DFT results

Q: What does r2SCAN shifted to the HSE06 gap + SOC give for CsIF6 (cesium hexafluoroiodate(V)) in No. 148?
A: The n_o(589 nm) is 1.68 and the index of refraction for c-polarized light (589 nm) is 1.69.

As measured, SbO2 (cervantite, Pna21) has a refractive index of 2 (at 589 nm).
Task: estimate the r2SCAN shifted to the HSE06 gap result for β-diantimony tetroxide.
Answer: refractive index along the b axis at 589 nm 2.13, n (λ = 589 nm, E at 43° to a) 2.20 and refractive index (589 nm, 29° from c) 2.27

Q: What does r2SCAN shifted to the HSE06 gap give for Y2NpPuO8 in Pmmm?
A: The refractive index n_a at 589 nm is 4.49, the refractive index along the b axis at 589 nm is 2.46 and the index of refraction for c-polarized light (589 nm) is 4.57.

Task: estimate the r2SCAN+rVV10 shifted to the HSE06 gap result for BaCuCrTe3 in No. 11.
Answer: refractive index at 589 nm approximately along c* 3.26, n (λ = 589 nm, E at 3° to a) 3.76 and refractive index along the b axis at 589 nm 3.89